Calculated properties

a V_O carrying 2 extra H atoms near the Al2O3/In0.5Ga0.5As(110) heterointerface (0.3 Å from Al2O3/In0.5Ga0.5As interface 1 on the upper (110) face of In0.5Ga0.5As, within the amorphous Al2O3) was studied in DFT (r2SCAN) (remark: one site in one model; one charge is only metastable; the glass itself may hold the carrier; includes a wider rearrangement of the stack; the same calculation in HSE06 missed its lab check), where its transition level above valence band of In0.5Ga0.5As (+2/0) equals 0.74 eV.

an As vacancy near the interface of pseudomorphic In0.5Ga0.5As on InP(001) (0.8 Å into the In0.5Ga0.5As from interface 1) was studied in TASK (remark: one site in one model; the same calculation in HSE06 missed its lab check), where its transition level above valence band of In0.5Ga0.5As (+1/-1) equals 0.51 eV.